Compound, Symmetry, Case, Theory, "Distance from the Ga atom to its nearest neighbour, S (charge +1) [Å]", Displacement of the Ga atom from the lattice site (charge +1) [Å], "Distance from the Ga atom to its nearest neighbour, S (charge -1) [Å]", Displacement of the Ga atom from the lattice site (charge -1) [Å]
1T-HfS2, #164, gallium dopant on a hafnium site, DD-RSH-CAM, 2.27, 0.88, 2.48, 0.01